Calculated properties

r2SCAN+rVV10 predicts that SiH3(NiPr2) on the bare (111) surface of bixbyite Y2O3 (coverage 0.52 per nm², intact) has a d_min(N_ads-Y_surf) of 2.77 angstrom, a d_min(H_ads-Y_surf) of 2.28 angstrom, a d_min(Si_ads-O_surf) of 1.70 angstrom, a largest adsorption-induced change in Si-H bond length of 0.191 angstrom, a largest adsorption-induced change in Si-N bond length of 0.103 angstrom and a largest adsorption-induced change in C-N bond length of 0.024 angstrom.